Ti3NbRu4 in P4/mmm by r2SCAN+SOC (remark: doubtful: it includes the strain energy of another functional's geometry) → ΔHf -0.70 eV atom⁻¹
LiLaNCl in R3m, #160 by PET-OMAD-S+D3(BJ) (machine-learned potential) → ΔHf -1.51 eV atom⁻¹